First-principles data

1. the gas-phase dissociative electron attachment e⁻ + Mn(OH)(acac) → Mn(acac)⁻ + OH, acac: acetylacetonato: B2GP-PLYP-D3(BJ)//ωB97X-D3(BJ) (remark: not checked against measurements) E_th (thermochemical, 0 K) 3.94 eV
2. process e⁻ + Ru(PF3)5 → Ru(PF3)4⁻ + PF3 (DEA, gas phase): B2GP-PLYP-D3(BJ)//ωB97X-D3(BJ) (remark: not checked against measurements) E_th (thermochemical, 0 K) -0.95 eV